{"compound": "Pd2InF8 (palladium indium fluoride)", "space_group": "C2/m", "system": "+1% uniaxial strain along [010], other dimensions held", "method": "PET-MAD-S 1.6 (machine-learned potential)", "remark": "without LO-TO splitting", "ω_max(Γ) [cm⁻¹]": 578}
{"compound": "B2 MgSc", "space_group": "Pm-3m", "method": "PET-OMAD-S (machine-learned potential)", "Hill-averaged shear modulus G_H [GPa]": 23.13, "VRH Young's modulus [GPa]": 59.61, "elastic stiffness constant C11 [GPa]": 56.01, "elastic stiffness constant C12 [GPa]": 42.52, "elastic stiffness constant C44 [GPa]": 49.28, "Poisson's ratio (Voigt–Reuss–Hill average)": 0.289}
{"compound": "LiNbSe3 (lithium niobium selenide)", "space_group": "R3c", "method": "MACE-MPA-0 (machine-learned potential)", "ω_max(Γ) of the simulation cell [cm⁻¹]": 279.0}
{"compound": "HfZrVN3 (hafnium zirconium vanadium nitride)", "space_group": "P-6m2", "method": "PET-MAD-S 1.6 (machine-learned potential)", "average volume per atom [Å3/atom]": 10.7}